{"formula": "Nd2Ho2Ir3", "sg": "R-3m", "xc": "r2SCAN meta-GGA", "volume per atom [Å³/atom]": 23.2}
{"formula": "TiMoN2", "sg": "Pmmn", "xc": "r2SCAN meta-GGA", "Λ50 at 300 K (phonon BTE, r2SCAN) [nm]": 104.9, "four-phonon scattering rate of heat-carrying phonons normalized to their total rate at 300 K (Boltzmann equation, r2SCAN functional) [%]": 1.9}